First-principles data

According to AK13, Ba2AgN [R3m] has an electron band mass of 0.41 m₀.
At the r²SCAN+D3(BJ)-ATM level, Sc7YSr4O16 [Pm, #6] shows an electron band mass of 0.87 m₀.
At the DFT (LDA) level, MgB2SiN4 [I-42m] shows an electron band mass of 0.44 m₀.
At the DFT (LDA) level, ordered TlO3Br0.5Cl0.5 [R3m, #160] shows an electron band mass of 0.93 m₀.
At the TM level, HfAg3LiSe4 [P-43m, #215] shows an electron band mass of 0.27 m₀.
According to DFT (r2SCAN), InLuN2 [I41/amd, #141] has an electron band mass of 0.16 m₀.
According to TM, PdRb2F2Cl2 [Pmm2, #25] has an electron band mass of 1.42 m₀.
At the DFT (LDA) level, Zr2HfS6 [C2/m, #12] (remark: doubtful) shows an electron band mass of 0.61 m₀.